## CoGa2Ge in P42/mnm
DFT (r2SCAN) results
magnetization M: 0.0 μB per atom

## LuNiSn intermetallic in P-62m
DFT-PBE results
magnetization M: 0.0 μB per atom

## calcium lutetium oxide CaLu2O4 in R3m
DFT (r2SCAN) results
magnetization M: 0.0 μB per atom

## manganese beryllium silicide Mn2BeSi3 in I41md
DFT (r2SCAN) results
magnetization M: 0.0 μB per atom

## GdHBr in R3m
r2SCAN+rVV10 results
magnetization M: 2.7 μB per atom

## CrVO(PO4) in C2/c
r2SCAN+U results
magnetization M: 0.0 μB per atom

## LiPd intermetallic in Fd-3m
DFT-PBE results
magnetization M: 0.0 μB per atom

## chalcostibite CuSbS2 in Pnma
DFT (r2SCAN) results
magnetization M: 0.0 μB per atom

## BeH2F2 in P43212
DFT-PBE results
magnetization M: 0.0 μB per atom

## tetragonal VIr
DFT-PBE results
magnetization M: 0.0 μB per atom

## iron trisulfide (FeS3) in Im-3
DFT-PBE results
magnetization M: 0.0 μB per atom

## lanthanum iridium silicide La2IrSi3 in P6/mmm
DFT-PBE results
magnetization M: 0.0 μB per atom

## NaOs2O2Br6 in Immm
rev-vdW-DF2 results
magnetization M: 0.0 μB per atom

## barium gallium arsenide BaGa2As2 in P21/c
r2SCAN+rVV10 results
magnetization M: 0.0 μB per atom

## ErScNi4 intermetallic in F-43m
DFT-PBE results
remark: 4f moments left out
magnetization M: 0.0 μB per atom

## TaNbOs intermetallic in I4mm
DFT (r2SCAN) results
magnetization M: 0.0 μB per atom

## magnesium arsenide MgAs4 in P21/c
r2SCAN+rVV10 results
magnetization M: 0.0 μB per atom

## Ba4Al10Sn13 intermetallic in I-43m
r2SCAN+rVV10 results
magnetization M: 0.0 μB per atom

## BaReO3Cl3 in P21
DFT (r2SCAN) results
magnetization M: 0.0 μB per atom

## TiTaN2 in I41/amd
DFT (r2SCAN) results
magnetization M: 0.0 μB per atom

## CsTlSn2Te6 in P31
DFT (r2SCAN) results
magnetization M: 0.0 μB per atom

## manganese iron nitride MnFe3N4 in P3m1
DFT (r2SCAN) results
magnetization M: 0.0 μB per atom

## TiSBr in F-43m
rev-vdW-DF2 results
remark: the magnetic order is undecided
magnetization M: 0.0 μB per atom

## Ru2Cu intermetallic in P-3m1
DFT-PBE results
magnetization M: 0.0 μB per atom

## BiClF8 in Cmcm
DFT (r2SCAN) results
magnetization M: 0.0 μB per atom

## CuGeO3 in P2/m
DFT (r2SCAN) results
magnetization M: 0.0 μB per atom

## BeClF in Cc
r2SCANh results
magnetization M: 0.0 μB per atom

## rubidium iron gold chloride Rb2FeAuCl6 in C2/m
r2SCAN+U+rVV10 results
magnetization M: 0.0 μB per atom

## half-Heusler VNiSb
r2SCAN+rVV10 results
magnetization M: 0.7 μB per atom

## nickel(II) telluride (NiTe) in R3m
DFT (r2SCAN) results
magnetization M: 0.0 μB per atom

## CsNbB2O6 in Pmn21
DFT-PBE results
magnetization M: 0.0 μB per atom

## lithium bifluoride (LiHF2) in R-3m
hybrid DFT (HSE06) results
magnetization M: 0.0 μB per atom